CuInGa in P4/nmm by r2SCAN -> density of states at the Fermi level 0.31 per eV per atom
Sc3ZnN in Cmmm by r2SCAN -> density of states at the Fermi level 0.37 per eV per atom
orthorhombic Fe13Zn3 in Amm2 by r2SCAN -> density of states at the Fermi level 0.61 per eV per atom
ZrMn3 in P1 by r2SCAN -> density of states at the Fermi level 0.79 per eV per atom
monoclinic La6Sn2Te3Se in C2/m by r2SCAN+rVV10 -> density of states at the Fermi level 0.37 per eV per atom
monoclinic Ta5Ru6In in P2/m by r2SCAN -> density of states at the Fermi level 0.65 per eV per atom
hexagonal InTa4S8 in P6_3/mmc by r2SCAN -> density of states at the Fermi level 0.39 per eV per atom
WC-type ZrS by r2SCAN -> density of states at the Fermi level 0.071 per eV per atom
orthorhombic TaNbW2B4 in Pmm2 by r2SCAN -> density of states at the Fermi level 0.35 per eV per atom
tetragonal VFeRh2 in P4/mmm by r2SCAN -> density of states at the Fermi level 0.72 per eV per atom
cubic perovskite BaOsO3 by r2SCAN -> density of states at the Fermi level 0.20 per eV per atom
orthorhombic Rh2TaGe in Cmcm by r2SCAN -> density of states at the Fermi level 0.33 per eV per atom